## Be2B3C2N7 [Cm]
rev-vdW-DF2 results
V/N: 9 Å3/atom

## TmS [No. 225]
r2SCAN+rVV10 results
polarised reflectance contrast ΔR at 1064 nm: 0 points

## sulvanite NbCu3Te4
r2SCANh results
V/N: 27 Å3/atom

## CrFeO3 [No. 161], temperature: 300
Boltzmann equation in the hybrid HSE06 results
remark: without scattering by spins
mean phonon thermal conductivity at 300 K from Boltzmann transport with the HSE06 hybrid functional: 20.50 W/mK
lattice thermal conductivity along the least conductive direction at 300 K (BTE, HSE06): 19.85 W/mK
κ_L anisotropy (max/min) at 300 K from the HSE06 phonon BTE: 1.10

## Al3GaAs4 [No. 186]
r2SCAN+rVV10 results
enthalpy of formation: -0.6 eV per atom

## MgGa2Se4 [R-3m]
r2SCAN+rVV10 results
shear modulus μ: 21 GPa
E-modulus: 52 GPa

## Os8Al4Ge3Si6 [C2/c], temperature: 300
Boltzmann equation in PET-MAD, on a structure that the potential relaxed and DFT didn't results
average lattice thermal conductivity at 300 K from the Boltzmann transport equation with a machine-learned potential: 2.22 W/mK
phonon thermal conductivity in the direction of highest conductivity at 300 K from Boltzmann transport calculations with an ML potential: 2.48 W/mK
κ_L along the lowest-κ direction at 300 K (MLIP, BTE): 1.99 W/mK
κ_L,max/κ_L,min at 300 K (MLIP, BTE): 1.25
average isotopically pure lattice thermal conductivity at 300 K (BTE, machine-learning potential): 2.23 W/mK
average phonon broadening relative to mode frequency at 300 K from the BTE with a machine-learning force field: 2.27 %

## ThYH4 [No. 141]
DFT (PBEsol) results
enthalpy of formation: -0.7 eV per atom

## GdTiNbO6 [Pna21]
DFT (r2SCAN) results
ρ_calc: 6.10 g cm⁻³
energy above the convex hull of competing phases: 4 meV per atom
E_coh: 6.96 eV per atom

## NaSc2S3 [P-3m1]
r2SCAN+rVV10 results
polarised reflectance contrast ΔR at 633 nm: 7 points

## Bi3CaO7 [No. 62]
DFT (r2SCAN) results
smallest eigenvalue of the plasma frequency tensor: 0.24 eV
second-highest principal plasma energy divided by the highest: 0.61
fraction of incident solar radiation absorbed by a flat surface: 79 %
daylight transmittance at a film thickness of 10 nm: 75 %
localised surface plasmon Q factor (−ε_1/ε_2) for 633 nm light: 0.00
reflectance R at λ = 633 nm: 19 %

## Ta4CN3(21-30) [No. 187]
DFT (r2SCAN) results
surface formation energy: 2.9 J/m^2

## La4BaSi3O13(0001) [No. 147]
DFT (r2SCAN) results
remark: may be polar
surface formation energy: 1.4 J/m^2

## TiMnSiO5 [No. 2]
r2SCAN+U, with HSE06's ε∞ results
static k value: 47

## AlYBa2O5(100) [No. 11]
DFT (r2SCAN) results
surface formation energy: 1.3 J/m^2

## Ba3W2O9 [R-3c]
DFT (r2SCAN) results
remark: without LO-TO splitting
highest-frequency Γ mode without LO–TO splitting: 861 cm^-1

## Zn2AgTlAs2S6(101) [No. 23]
DFT (r2SCAN) results
remark: perhaps lowered by a distortion
surface formation energy: 0.4 J/m^2

## Tm3CaHO2F6 [No. 11]
DFT (r2SCAN) results
enthalpy of formation: -3.9 eV per atom

## Ta3Zr2C4O [No. 166]
DFT (PBEsol) results
ω_log: 24.8 meV
London penetration depth λ_L in the clean limit: 43 nm
clean-limit coherence length: 41 nm
relative width of the superconducting gap distribution on the Fermi surface: 36 %
twice the first moment of the Eliashberg function α²F(ω): 1246 meV²

## SnPtO4 [No. 31]
DFT (r2SCAN) results
enthalpy of formation: -1.2 eV per atom

## TaTiCaNaO6 [No. 7]
G0W0@r2SCAN results
computed smallest vertical QP gap minus fundamental QP gap (G₀W₀ without e–h interaction): 0.03 eV

## Tl2Si2O5 [No. 194]
hybrid DFT (HSE06) results
enthalpy of formation: -2.2 eV per atom

## La5Sr3Li3O12(100) [No. 6]
DFT (r2SCAN) results
surface formation energy: 0.9 J/m^2

## Au2BaGeS4 [No. 23]
G0W0@r2SCAN results
G0W0 quasiparticle lifetime of electrons 15 eV above the conduction band minimum: 0.63 fs

## Zn3Ta2N3 [R-3m]
DFT (r2SCAN) results
ρ_calc: 9.90 g cm⁻³
energy above the convex hull of competing phases: 141 meV per atom
E_coh: 4.98 eV per atom
density of states at the Fermi energy: 0.31 per eV per atom

## InLiTe2 [No. 26]
r2SCAN+rVV10 results
ρ_calc: 4.79 g cm⁻³
energy above the convex hull of competing phases: 6 meV per atom
E_coh: 3.06 eV per atom
experimental value: InLiTe2 (tetragonal, I-42d): density = 4.87 g/cm³

## La3Ni2O7 [P21/m], element: O
r2SCAN+U, harmonic results
one-dimensional root-mean-square displacement of oxygen at 298 K from r2SCAN+U: 0.099 angstrom

## Zr3ScTe4(10-14) [No. 164]
r2SCAN+rVV10 results
surface formation energy: 0.9 J/m^2

## VPtO4 [No. 12]
r2SCAN+U results
κ_L along a at 300 K (BTE, r2SCAN+U): 10.53 W/mK
lattice contribution to the thermal conductivity along b at 300 K (Peierls–Boltzmann equation, r2SCAN with a Hubbard U correction): 13.74 W/mK
lattice thermal conductivity along the c axis at 300 K (BTE, r2SCAN+U): 25.29 W/mK
maximum directional κ_L at 300 K from the r2SCAN+U phonon Boltzmann transport equation: 26.20 W/mK
mean free path at which the normalized cumulative κ_ph reaches 0.5 at 300 K in r²SCAN+U BTE calculations: 85.9 nm
r2SCAN+U BTE mean phonon thermal conductivity at 300 K neglecting phonon-isotope scattering: 16.76 W/mK

## Re2B [No. 194]
r2SCAN+rVV10 results
V/N: 12 Å3/atom

## In3AlTi2Se10 [Cm], (201) surface
r2SCAN+rVV10 results
remark: perhaps lowered by a distortion
surface formation energy: 0.3 J/m^2

## Cd4SbP3(010) [No. 7]
DFT (r2SCAN) results
surface formation energy: 0.5 J/m^2